Within r2SCAN meta-GGA, a (010)-oriented ordered Cd0.2Hg0.8Se0.8Te0.2 surface (Imm2) (9.0 Å slab) is found to have an electron affinity of 4.69 eV.